DFT results

hexagonal WC [P-6m2], freestanding 1.59-nm-diameter nanowire oriented along the [0001] direction, 54 atoms per unit cell, composition W27C27 | DFT-r2SCAN (remark: magnetic here, unlike the bulk, perhaps spuriously; functionals differ widely on its moments) | maximum magnetic moment per atomic site 0.36 Bohr magnetons | lowest signed atom-resolved magnetic moment (positive along the largest moment) -0.25 Bohr magnetons | sum of local magnetic moments per 54-atom cell 0.62 Bohr magnetons
cubic HfN [Fm-3m], free-standing (111) nanofilm (thickness 1.69 nm), 13 atomic planes thick, hafnium outermost on each side | DFT-r2SCAN (remark: magnetic here, unlike the bulk, perhaps spuriously; functionals differ widely on its moments) | maximum magnetic moment per atomic site 0.33 Bohr magnetons | lowest signed atom-resolved magnetic moment (positive along the largest moment) -0.03 Bohr magnetons | sum of local magnetic moments per 13-atom cell 0.62 Bohr magnetons
hexagonal Al3Ir [P63/mmc], free-standing (0001) nanofilm (thickness 1.93 nm), 15-layer slab, Al-terminated on both sides, surface layer 1.32 Å above the next Al/Ir layer before relaxation | RPBE on rescaled r2SCAN geometries | maximum magnetic moment per atomic site 0.13 Bohr magnetons | lowest signed atom-resolved magnetic moment (positive along the largest moment) 0.00 Bohr magnetons | sum of local magnetic moments per 20-atom cell 0.50 Bohr magnetons